Simulation summary

GGA-PBEsol run on MgZn2O3 (Pmm2), Ag substituting for Zn (site 3 of 3), 12.5% Ag finished: total spin moment ms of the cell = 1 Bohr magnetons, highest spin moment of any atom = 0.274 Bohr magnetons
r²SCAN run on Cs2ZrI6 (Fm-3m), Sb substituting for Zr, 1 in 4 finished: total spin moment ms of the cell = 1.003 Bohr magnetons, highest spin moment of any atom = 0.125 Bohr magnetons